Simulation summary

Formula  Case  Theory  Remark  Contribution of the assigned motion to the band [%]
α-cristobalite SiO2(101) with 4.9 single silanols per nm²  band of the antisymmetric N-C stretch of CH3 bonded to N (mixed with the rock of CH3 bonded to N; the higher in wavenumber of 2 such; one mode per cell) at the reacting site before the step O-Hf(C5H5)(NMe2)2* → O-HfH(C5H5)(NMe2)* + MeN=CH2 (earlier: HfCp(NMe2)3 binds at O-H and loses NMe2 as HNMe2), 1.6 nm² cell  r²SCAN+rVV10  -  74
Ir(111), with a quarter layer of O in fcc hollows (2×2)  band of the bend of CH bonded to two C, Ir and Pt (the 3rd highest in wavenumber of 4 such; one mode per cell) at the reacting site after the step Pt(MeCp)Me3 → C9H15Pt* + H* (Pt(MeCp)Me3 dissociates at a C-H bond of the ring's methyl), 1.0 nm² cell  r²SCAN+rVV10  the product may have lower forms  37